crystal & space group & case & theory & result \\
\hline
(010)-oriented Ta4CN surface & C2/m, monoclinic & 7.7 Å film & r²SCAN+D3(BJ) & electron work function 3.7 eV \\
W3MoS6Te2 & P-6m2 & neutral Te vacancy, 36-atom cell, from the pure elements & rev-vdW-DF2 & ΔE_f 0.9 eV \\
ZrNbTe4 & C2/m, monoclinic & neutral vacant Zr site (VZr), 36-atom cell & r²SCAN+D3(BJ) & electronic DOS in a window of about ±0.4 eV centered on the Fermi energy 0.453 states/eV per atom \\
MnC6N6H8O2 & C2/m & neutral H vacancy (site 2 of 3), 46-atom cell, from the pure elements & rVV10 & ΔE_f 0.9 eV \\